First-principles data

Q: What does optB88-vdW//rev-vdW-DF2 give for NH$_{2}$* decomposition into NH* and H* on molybdenum (110) precovered with 7.1 NH nm⁻² (slab cell with a surface area of 1.12 nm²) (remark: the same calculation in rev-vdW-DF2 missed its lab check on clean surfaces' barriers; the layer rearranges into a higher form than its reference, and a lower one may exist; the layer has a lower arrangement that the search missed; the barrier may be too high, as the path starts above the reactants' lowest state; the layer rearranges into a lower form than its reference; the search may have missed a lower arrangement of the layer)?
A: The reverse barrier referenced to the products adsorbed separately is 1.19 eV.

Q: What does RPBE//rev-vdW-DF2 give for the reaction Co(CH2CHCH2)(CO)3* → Co(CH2CHCH)(CO)3* + H* on Co/Si-terminated CoSi(100) precovered with 14.1 Si per nm² (1.56 nm² cell) (remark: the surface itself rearranges; an adsorbed state may be short-lived)?
A: The reverse barrier referenced to the products adsorbed separately is 0.70 eV.

Q: What does RPBE//rev-vdW-DF2 give for N$_{2}$_ad → 2 N_ad on Rh(111) with a preadsorbed O layer of 9.9 atoms nm⁻² (slab cell with a surface area of 1.01 nm²) (remark: the layer rearranges into a higher form than its reference, and a lower one may exist; the barrier may be too high, as the path starts above the reactants' lowest state; the search may have missed a lower arrangement of the layer)?
A: The reverse barrier referenced to the products adsorbed separately is 1.43 eV.

Task: estimate the rev-vdW-DF2 result for the reaction H2* → 2 H* on Ru(0001) precovered with 1.9 dmpd per nm² (1.59 nm² cell, dmpd: 2,4-dimethylpentadienyl) (remark: this method missed its lab check on clean surfaces' barriers).
Answer: reverse barrier referenced to the products adsorbed separately 0.72 eV and E$_{TS}$ relative to the gas-phase reactant -0.22 eV

Q: What does RPBE//rev-vdW-DF2 give for the reaction H2* → 2 H* on Ni/Si-terminated NiSi(111) precovered with 5.2 H per nm² (slab cell with a surface area of 1.16 nm²) (remark: the layer rearranges into a higher form than its reference, and a lower one may exist; the search may have missed a lower arrangement of the layer)?
A: The reverse barrier referenced to the products adsorbed separately is 0.53 eV and the E$_{TS}$ relative to the gas-phase reactant is 0.74 eV.

Q: What does r²SCAN+rVV10//rev-vdW-DF2 give for the reaction MoBr* → Mo* + Br* on Si-terminated tetragonal MoSi2(112) precovered with 7.3 Si per nm² (slab cell with a surface area of 1.24 nm²) (remark: the same calculation in rev-vdW-DF2 missed its lab check on clean surfaces' barriers; the surface itself rearranges; the layer rearranges into a lower form than its reference; the search may have missed a lower arrangement of the layer; only an estimate, as no saddle converged)?
A: The reverse barrier referenced to the products adsorbed separately is 0.40 eV.

Task: estimate the r²SCAN+rVV10//rev-vdW-DF2 result for the reaction CHC* → CH* + C* on Al/Sc-terminated Al3Sc(111) precovered with 13.8 N per nm² (slab cell with a surface area of 1.16 nm²) (remark: the same calculation in rev-vdW-DF2 missed its lab check on clean surfaces' barriers; the surface itself rearranges; the layer rearranges into a higher form than its reference, and a lower one may exist; an adsorbed state may be short-lived; an adsorbed atom has sunk below the surface; the layer has a lower arrangement that the search missed; the barrier may be too high, as the path starts above the reactants' lowest state; counts from the reactant's rearranged layer; the top may be too high, as its layer is in a higher form than the reactant's; the layer is metastable).
Answer: reverse barrier referenced to the products adsorbed separately 2.24 eV